Calculated properties

| Crystal | Symmetry | Functional | Theoretical smallest direct gap [eV] |
|---|---|---|---|
| PbTa2O6 | P4/mmm, #123 | WC | 2.635 |